According to r2SCAN+rVV10, Pt_{Ni} in hcp Ni (1 of 36 replaced) has an average DOS within approximately ±0.4 eV of the Fermi level of 1.395 states/eV per atom, a spin polarisation near the Fermi level of -78.15 %, a net μ_spin per cell of 24.33 Bohr magnetons and a maximum spin magnetic moment on a single atom of 0.773 Bohr magnetons. At the r2SCAN+rVV10 level, Ni2InSn3 (P42/mcm) shows a heat of formation of -0.2 eV/atom.